Calculated properties

orthorhombic TiOCl (space group Pmmn) / r²SCAN+U+rVV10 / relative change in cell parameter a (%) for a relative volume change of 1% 0.11 / per cent change in b-axis length for a unit-cell volume change of 1 per cent 0.05 / Δc/c (%) per 1% ΔV/V 0.84
rhombohedral RbHoO2 (space group R-3m) / DFT-r2SCAN / relative change in cell parameter a (%) for a relative volume change of 1% 0.29 / Δc/c (%) per 1% ΔV/V 0.42
orthorhombic BaCuTe2O7 (space group Ama2) / DFT-r2SCAN / relative change in cell parameter a (%) for a relative volume change of 1% 0.10 / per cent change in b-axis length for a unit-cell volume change of 1 per cent 0.69 / Δc/c (%) per 1% ΔV/V 0.20
rhombohedral Er2Rh3Si (space group R-3m) / DFT-r2SCAN / relative change in cell parameter a (%) for a relative volume change of 1% 0.37 / Δc/c (%) per 1% ΔV/V 0.27
tetragonal BaAgSeF (space group P4/nmm) / DFT-r2SCAN / relative change in cell parameter a (%) for a relative volume change of 1% 0.24 / Δc/c (%) per 1% ΔV/V 0.52
tetragonal KSn2I5 (space group I4/mcm) / r²SCAN+rVV10 / relative change in cell parameter a (%) for a relative volume change of 1% 0.30 / Δc/c (%) per 1% ΔV/V 0.40
VO2(B) (space group C2/m) / r²SCAN+U / relative change in cell parameter a (%) for a relative volume change of 1% 0.29 / per cent change in b-axis length for a unit-cell volume change of 1 per cent 0.21 / Δc/c (%) per 1% ΔV/V 0.44
rhombohedral Zn3InAlO6 (space group R3m) / DFT-r2SCAN / relative change in cell parameter a (%) for a relative volume change of 1% 0.35 / Δc/c (%) per 1% ΔV/V 0.29
gamma-In2Se3 / r²SCAN+rVV10 / relative change in cell parameter a (%) for a relative volume change of 1% 0.28 / Δc/c (%) per 1% ΔV/V 0.43
monoclinic SrMg2Ga2N4 (space group Cm) / DFT-r2SCAN / relative change in cell parameter a (%) for a relative volume change of 1% 0.34 / per cent change in b-axis length for a unit-cell volume change of 1 per cent 0.31 / Δc/c (%) per 1% ΔV/V 0.34
orthorhombic GeVO4 (space group Cmmm) / r²SCAN+U / relative change in cell parameter a (%) for a relative volume change of 1% 0.37 / per cent change in b-axis length for a unit-cell volume change of 1 per cent 0.38 / Δc/c (%) per 1% ΔV/V 0.25
orthorhombic As (space group Cmce) / r²SCAN+rVV10 / relative change in cell parameter a (%) for a relative volume change of 1% -0.01 / per cent change in b-axis length for a unit-cell volume change of 1 per cent 0.47 / Δc/c (%) per 1% ΔV/V 0.54
Sc2Cu2In (space group P4/mbm) / DFT-r2SCAN / relative change in cell parameter a (%) for a relative volume change of 1% 0.28 / Δc/c (%) per 1% ΔV/V 0.45
hexagonal LaCu2 (space group P6/mmm) / DFT-r2SCAN / relative change in cell parameter a (%) for a relative volume change of 1% 0.18 / Δc/c (%) per 1% ΔV/V 0.64
triclinic SrRhF6 (space group P-1) / DFT-r2SCAN / relative change in cell parameter a (%) for a relative volume change of 1% 0.29 / per cent change in b-axis length for a unit-cell volume change of 1 per cent 0.40 / Δc/c (%) per 1% ΔV/V 0.35
orthorhombic MnAlSi (space group Pnma) / DFT-r2SCAN / relative change in cell parameter a (%) for a relative volume change of 1% 0.35 / per cent change in b-axis length for a unit-cell volume change of 1 per cent 0.34 / Δc/c (%) per 1% ΔV/V 0.30